DFT results

Compound  Case  Method  Remark  Result
phosphosilicate glass (PSG) with P:Si = 1:8 (Si32P4O74 model)  reaction P-O + H2 → P-H + H-O of one molecule with one P-O bond, at one 1.55 Å bond picked as typical, with the attacked P bonded to 4 O, and the leaving O to 1 P and 1 Si at an angle of 145° to the bond, with the molecule beside it, before it reacts  r²SCAN+rVV10  the glass is a bond-switching model  Bader charge on the attacked P atom 3.76 e; Bader charge on the leaving O atom -1.60 e; Bader charge of the molecule-derived attacking H -0.01 e; q_Bader(transferred H) 0.01 e
BPSG oxide with atomic ratios B/Si = 3/14 and P/Si = 2/14 (simulation cell Si28B6P4O75)  reaction P-O + NH3 → P-NH2 + H-O of one molecule with one P-O bond, at one 1.56 Å bond picked as typical, with the attacked P bonded to 4 O, and the leaving O to 1 P and 1 Si at an angle of 151° to the bond, at the transition state  r²SCAN+rVV10  the glass is a bond-switching model; the highest of 2 saddles; the H passes by way of another atom; a higher saddle may lie on the way  Bader charge on the attacked P atom 3.68 e; Bader charge on the leaving O atom -1.60 e; q_Bader(N of the molecule) -1.40 e; q_Bader(transferred H) 0.58 e